First-principles data

formula	space group	method	remark	net magnetization [μB per atom]
Er2Co3Si5	#15	r2SCAN meta-GGA	4f moments left out; the magnetic order is undecided	0.07